We ran GGA-PBEsol on amorphous Ti36Si54N10 (melt-quenched) (remark: a learned potential made the glass) and found that its separation of the closest pair of N atoms is 2.53 Å, its shortest N–Ti nearest-neighbor distance is 1.86 Å, its shortest N–Si nearest-neighbor distance is 1.78 Å, its separation of the closest pair of Ti atoms is 2.64 Å, its shortest Ti–Si nearest-neighbor distance is 2.42 Å and its separation of the closest pair of Si atoms is 2.26 Å. When amorphous Mo72Si18N10 (melt-quenched) is calculated with GGA-PBEsol (remark: a learned potential made the glass), the separation of the closest pair of N atoms is 2.64 Å, the shortest N–Si nearest-neighbor distance is 2.74 Å, the shortest N–Mo nearest-neighbor distance is 1.95 Å, the separation of the closest pair of Si atoms is 2.38 Å, the shortest Si–Mo nearest-neighbor distance is 2.34 Å and the separation of the closest pair of Mo atoms is 2.39 Å.